an optimally tuned hybrid (PBE-based) run on Zn3In2S6 (P3m1, trigonal) finished: tuned fraction of short-range exact exchange = 30.4 %, Wannier spread Ω of the orbital used for tuning = 2.70 Å²
r²SCAN run on perovskite CaRhO3 finished: site magnetic moment (max.) = 0.50 Bohr magnetons, μ0M = 0.21 T, absolute spin polarisation at the Fermi level = 100 %